Computed values

DFT-HSE06 run on monoclinic ZrO2, manganese in an interstitial position, using elemental reference phases for the atomic chemical potentials (remark: a lower state may be missing; not converged with the cell's size; an unsure finite-size correction; a hybrid suits this metal reservoir poorly; not checked against measurements) finished: formation energy with Fermi level at valence band top (charge +5) = -8.00 eV
DFT-HSE06 run on diamond cubic Si [Fd-3m], Ge on Si's site next to Zn on Si's site, charge +1, spin 3/2, about C3v symmetry, nucleus: Si with 3 Si at 2.35 to 2.36 Å and 1 Ge at 2.39 Å, 3.95 Å from the atom with the most spin, mean of 3 alike (remark: the ground state is unsure; probably depends on the cell's size; sensitive to the k-mesh; the isotropic part lacks core polarization) finished: isotropic ²⁹Si hyperfine coupling a = 0.70 MHz, axial ²⁹Si hyperfine coupling b (A∥ = a + 2b) = -1.65 MHz
ωB97M-V/C-PCM//B3LYP-D4 run on aqueous cleavage of the Si-O bond of Si(OSi(OH)3)2F-OSi(OH)3 (a cluster model of SiO2) by acid hydrolysis with H3O⁺, 3 extra explicit H2O, [etchant] = 1 M, associative pathway (remark: this method missed its lab check; probably too high, as the hydronium must stay beside the bond) finished: Gibbs energy of the reactant complex relative to the separated reactants (25 °C) = 30.5 kJ/mol, Gibbs energy of the first transition state relative to the separated reactants (Si-O forms, 25 °C) = 79.8 kJ/mol, Gibbs energy of the first intermediate relative to the separated reactants (adduct, 25 °C) = 82.0 kJ/mol, Gibbs energy of the second intermediate relative to the separated reactants (adduct, 25 °C) = 92.1 kJ/mol, Gibbs energy of the product complex relative to the separated reactants (25 °C) = 61.5 kJ/mol
rev-vdW-DF2 run on MoO2Cl2 adsorbed on Mo(110) precovered with 14.3 Zn per nm², 1.12 nm² cell finished: shortest bond from adsorbate Mo to surface Zn = 2.66 Å, shortest bond from adsorbate Cl to surface Zn = 2.46 Å, shortest bond from adsorbate O to surface Zn = 2.06 Å, longest Mo-Cl bond length within the adsorbate = 2.65 Å, Mo-O bond length within the adsorbate = 1.76 Å
ωB97X-D3(BJ) run on gaseous CoCl2(OMe2), name: dichloro(dimethyl ether)cobalt finished: zero-point energy = 2.307 eV
DFT-r2SCAN run on hydrogen–vacancy complex (one H in V_O) in low-density amorphous InGaZnO4 with ρ = 5.53 g/cm³, Ga–H–In bridge in charge state -1, Ga–H 1.69 Å, H–In 1.92 Å, min. H···O separation 2.68 Å (remark: a learned potential made the glass; this method's wavenumbers just missed their lab check) finished: highest harmonic wavenumber of H = 1550 cm-1, Bader charge of H = -0.48 e
r²SCAN + a Boltzmann size-effect model run on L12 TaRh3 [Pm-3m], (110) top surface, current in that plane and perpendicular to [001], single crystal with fully diffuse surfaces (remark: not checked against measurements; its bulk resistivity comes from a calculation that missed its lab check) finished: square-wire resistivity at 295 K (5 nm wide) = 28.8 μΩ cm, square-wire resistivity at 295 K (10 nm wide) = 18.6 μΩ cm, square-wire resistivity at 295 K (20 nm wide) = 13.4 μΩ cm
HSE06 on r²SCAN geometries run on amorphous In-Ga-Zn oxide (In:Ga:Zn = 2:1:2), In atom (bonded to 5 O; 3.92 Å from the defect) at interstitial H (charge -1; as H on metal; nearest metals Ga at 1.7 Å, In at 1.9 Å, In at 3.0 Å, Ga at 3.0 Å and In at 3.2 Å) (remark: such values missed their lab check, which had only other elements; a learned potential made the glass; usually not the lowest form at this charge) finished: quadrupole coupling C_Q of ¹¹⁵In = 278 MHz
DFT-r2SCAN run on GeSi3 [P-4m2], Ca on Si's site, an ordered alloy, on the 2g site with 2 Si + 2 Ge neighbours at a mean 2.38 Å (remark: this charge state isn't settled; may be far off, from a poor partition) finished: Bader charge of the Ca atom (defect charge 0) = 1.37 e
RPBE//r²SCAN+rVV10 run on O-covered Ir(111) (3.9 O atoms per nm² on the terrace), etch step *IrO2 + *O → IrO3(g) (the Ir is an adatom, and takes O from the terrace), 1.02 nm² slab cell (remark: not checked against measurements; a higher saddle may lie on the way; the open-shell product is less sure) finished: overall barrier (largest rise from any state to a later one, desorption included) = 1.92 eV
r²SCAN+rVV10 run on α-cristobalite SiO2(101) with 4.9 single silanols per nm², C atom (in C2H7HfO2; bonded to 3 H and O; one of 2 alike) of the adsorbed product of the step O-Hf(OMe)3* → O-HfH(OMe)2* + H2C=O (earlier: Hf(OMe)4 monomer binds at O-H and loses OMe as MeOH), coverage 0.61 per nm² (remark: the product may have lower forms) finished: bond length C-H = 1.09 Å, bond length C-O = 1.43 Å, height above the adsorbate-free surface's top heavy atom = 2.2 Å
harmonic transition-state theory on RPBE//rev-vdW-DF2 run on reaction dmbd* → CH3C(CH)C(CH2)CH3* + H* on Ru(10-11), dmbd: 2,3-dimethylbutadiene finished: log10 of the forward rate constant in s⁻¹ (200 °C) = 9.4, log10 of the forward rate constant in s⁻¹ (300 °C) = 10.1, log10 of the forward rate constant in s⁻¹ (400 °C) = 10.6, log10 of the backward rate constant in s⁻¹ (300 °C, per site at unit coverages) = 6.4, log10 of the reaction probability per collision from the gas (300 °C) = -0.1
transition-state theory on optB88-vdW//r²SCAN+rVV10 run on clean NiSi(010) (Pnma setting, b the shortest axis), reaction MoCl5 → MoCl4* + Cl* at a full inhibitor layer of aniline (bound by aniline → C6H6N* + H*; 2.7 per nm²), A = 1.13 nm², P = 10 Pa (remark: not checked against measurements; an unconfirmed saddle; the slab has a lower form; with estimated vibrations) finished: Arrhenius activation energy of the reaction from the adsorbed state (400 °C) = 0.38 eV, log10 of the rate constant of the reaction from the adsorbed state in s⁻¹ (400 °C) = 10.4, log10 of the reverse rate constant in s⁻¹ (400 °C) = 10.8, log10 of the forward rate per site in s⁻¹, ignoring the reverse reaction (400 °C) = 4.1
DFT-HSE06 run on Bi_Se in free-standing monolayer 2H-MoSe2 (remark: such values missed their lab check) finished: transition level above valence band (0/-1) = 0.84 eV, transition level below conduction band (0/-1) = 1.14 eV, transition level relative to the vacuum level (0/-1) = -4.88 eV
B3LYP-D4/C-PCM run on the third intermediate in the aqueous cleavage of the Si-F bond of SiF3-F by NH3, 3 further explicit waters, etchant at 1 mol/L, associative path; at this point: adduct finished: Si-F distance (bond to the leaving group) = 1.692 Å
B2GP-PLYP-D3(BJ)//ωB97X-D3(BJ) run on gas-phase dissociation GeH3(NHtBu) → GeH2(NHtBu) + H (remark: not checked against measurements) finished: bond dissociation energy at 0 K = 3.33 eV
HSE06 on r²SCAN geometries run on amorphous InGaZnO_x (In/Ga/Zn molar ratio 1/4/1), In atom (with a share of the trapped electrons; neighbours O at 2.18, 2.19, 2.23 and 2.34 Å; nearest metal Ga at 2.60 Å; 2.74 Å from the defect) at interstitial H (charge -1; as a hydroxyl; nearest metals Ga at 2.4 Å, Ga at 2.4 Å, Ga at 2.5 Å, In at 2.7 Å and In at 2.9 Å) (remark: such values missed their lab check, which had only other elements; a learned potential made the glass; metals trap two of the electrons, and in HSE06 such forms are almost never as stable as charge +1; includes a lasting rearrangement of the glass) finished: quadrupole coupling C_Q of ¹¹⁵In = -322 MHz, field-gradient asymmetry η = 0.48
rev-vdW-DF2 run on the sublimation 1/2 Ti2(C6H15NSi)2(NMe2)4(s) → TiC10H27N3Si(g) (C6H15NSi has SMILES CC[Si]([N-2])(CC)CC), molecular crystal, space group P21/c, 2 formula units per primitive cell (remark: this method missed its lab check on differences between like compounds) finished: change in zero-point energy on sublimation = -4.2 kJ/mol
rev-vdW-DF2 with spin-orbit coupling run on single-layer HfS2 stacked on polar single-layer Ga2S3 with the α-In2Se3 structure, HfS2 (1×1) on the four-coordinate face of the polar monolayer (1×1), the latter strained to match and polarized toward the interface (remark: not checked against measurements) finished: valence band maximum relative to the vacuum above (at 0.31 of the way from Γ to M) = -5.592 eV, share of the valence band maximum on layer 1 from the bottom = 100 %, share of the valence band maximum on layer 2 from the bottom = 0.00 %, conduction band minimum relative to the vacuum above (at M) = -5.364 eV, share of the conduction band minimum on layer 1 from the bottom = 1 %, share of the conduction band minimum on layer 2 from the bottom = 99 %
DD-PBE0 run on nitrogen incorporated in place of oxygen in an amorphous oxide of In, Ga and Zn in the atomic ratio 3:1:1, O site, first coordination shell in the undefected structure: 2 Zn (1.91, 1.94 Å) + 1 In (2.10 Å) (remark: a learned potential made the glass; not checked against measurements, and a related check on crystals missed; a single hole may be bound too weakly; one site in one model; may include the glass's own relaxation; includes a lasting rearrangement of the glass) finished: effective correlation energy U = 1.04 eV
DFT-r2SCAN run on HfO2/SiO2 on a Si(110) substrate, Si dangling bond (backed by three Si, a centre of the Pb family) near the interface, at a depth of 0.9 Å in Si, measured from interface 1 between its upper (110) face and SiO2 (remark: one site in one model; the same calculation in HSE06 failed its lab check) finished: effective correlation energy U (charge 0) = 0.92 eV
DFT-r2SCAN run on wurtzite AlN [P63mc], Co on Al's site, in its lowest form at each charge (remark: not checked against measurements) finished: lowest principal value of the elastic dipole (positive if it expands the crystal) (charge +1, Fermi level at the valence band top) = -1.6 eV, middle principal value of the elastic dipole (positive if it expands the crystal) (charge +1, Fermi level at the valence band top) = -1.6 eV, highest principal value of the elastic dipole (positive if it expands the crystal) (charge +1, Fermi level at the valence band top) = 7.4 eV
PBEsol on HSE06 geometries run on HfO2 [Pca21], interstitial H, charge 0, spin 1/2, about C1 symmetry, nucleus: O with 4 Hf at 2.11 to 2.27 Å, 2.62 Å from the atom with the most spin (remark: this charge is never the stable one; the electron may be partly the host's own; the sign means little, as η is near 1) finished: quadrupole coupling eQVzz/h of ¹⁷O = -1.12 MHz
DFT-r2SCAN run on β-Si3N4, silver in an interstitial position finished: distance from the Ag atom to its nearest neighbour, N (charge +1) = 2.39 Å, distance from the Ag atom to its nearest neighbour, Si (charge -1) = 2.61 Å, distance from the Ag atom to its nearest neighbour, N (charge -3) = 2.57 Å
r²SCAN+rVV10 run on P21/c Hf0.5Zr0.5O2 with 12.5% of the cations replaced by In and 12.5% by Ta, fully relaxed, single Hf12Zr12In4Ta4O64 SQS finished: mean Bader charge of In = 2.03 e, mean Bader charge of Hf = 2.72 e, mean Bader charge of Zr = 2.68 e, mean Bader charge of Ta = 3.04 e, mean Bader charge of O = -1.33 e
scalar-relativistic r²SCAN run on pair of neutral Al and Cs atoms in vacuum, unrestricted formalism, lowest electronic state obtained finished: net number of unpaired spins (2 Å apart) = 2, net number of unpaired spins (2.2 Å apart) = 2, net number of unpaired spins (2.4 Å apart) = 2, net number of unpaired spins (2.6 Å apart) = 2, net number of unpaired spins (2.8 Å apart) = 2
DFT-r2SCAN run on single-layer MoS2 nanosheet, one impact of a neutral 25 eV Ar atom, incident along the normal, on a line that passes 0.98 Å from S at the top and 1.12 Å from Mo 1.6 Å below the top, slab at 0 K, at the moment of the greatest force on the projectile (remark: not checked against measurements; one trajectory, not a mean) finished: potential energy (relative to the slab at rest and the projectile far away) = 10.95 eV
ωB97M-V//ωB97X-D3(BJ) run on gas-phase electron-impact dissociative ionization CS + e⁻ → S⁺ + C + 2e⁻ (remark: not checked against measurements) finished: thermochemical threshold energy at 0 K = 17.73 eV
DD-r²SCAN run on β-Ga2O3 [C2/m], hydrogen–vacancy complex (H_i–V_Ga), lowest formation energy configuration for each q (remark: the supercell may bias an open shell's anisotropy; not checked against measurements) finished: lowest principal value of the elastic dipole (positive if it expands the crystal) (charge -1, Fermi level at the valence band top) = -11.7 eV, middle principal value of the elastic dipole (positive if it expands the crystal) (charge -1, Fermi level at the valence band top) = -4.1 eV, highest principal value of the elastic dipole (positive if it expands the crystal) (charge -1, Fermi level at the valence band top) = 4.7 eV
HSE06 on r²SCAN+rVV10 geometries run on vacancy-compensated Be-doped Pca2₁ Hf0.5Zr0.5O2, Be on 3.12% of cation sites and vacancies on 1.56% of O sites, (001) film, 0% epitaxial strain, one Zr16Hf15BeO63 SQS supercell (remark: not checked against measurements) finished: computed band gap (counting any defect levels) = 5.4 eV
DFT-r2SCAN run on amorphous InGaZnO_x (In/Ga/Zn molar ratio 1/1/2), O atom (bonded to 2 In, 1 Ga and 1 Zn; 3.72 Å from the defect) at interstitial H (charge -1; as a hydroxyl; nearest metals Ga at 2.3 Å, Zn at 2.4 Å, Zn at 2.5 Å, Ga at 2.6 Å and In at 2.8 Å) (remark: not checked against measurements; a learned potential made the glass; metals trap two of the electrons, and in HSE06 such forms are almost never as stable as charge +1; includes a lasting rearrangement of the glass; without the cell's charged background, about 0.2 eV higher per unit of positive charge; with the core hole its sign may differ) finished: initial-state O 1s binding-energy shift (relative to its element's mean in the defect-free film) = -0.09 eV, initial-state O 1s binding-energy shift (relative to the same atom without the defect) = -0.16 eV
r²SCAN+rVV10 run on LaF3(0001), top La atom (originally bonded to 9 F) carrying 2 hfac (the surface has 2 F fewer), 1.33 nm² cell (remark: a state may be metastable) finished: Bader charge of the La atom = 2.39 e, total Bader charge of the ligands = -1.65 e, outward displacement of the La atom = 0.01 Å, length of the La atom's shortest bond to the surface = 2.39 Å, number of the La atom's remaining bonds to the surface = 8